When a silicon vacancy with 3 added hydrogen atoms near the interface of HfO2 on silicon(001) (3.1 Å deep in Si, interface 1, top HfO2/Si(001) interface) is calculated with r²SCAN (remark: one site in one model; the same calculation in HSE06 missed its lab check), the transition level above valence band of Si (+1/0) is 0.09 eV and the transition level above valence band of Si (0/-1) is 0.74 eV.

When the gas-phase protolysis SiCl2I2 + HI → SiClI3 + HCl is calculated with CCSD(T)//ωB97X-D3(BJ), the reaction enthalpy at 298 K is 12.3 kJ/mol.